Simulation summary

rhombohedral CaAuBi (#166), neutral calcium-on-gold antisite defect (Ca_{Au}), 24-atom supercell; vdW-DF3-opt1; density of electronic states g(E) within roughly 0.4 eV on either side of the Fermi level 0.282 states/eV per atom
cubic TiS2 (#227), substitutional phosphorus impurity at the titanium site (P_{Ti}), substituted fraction x = 1/16; PET-OMAD-S+D3(BJ) (machine-learned potential); ΔE_sub 3.7 eV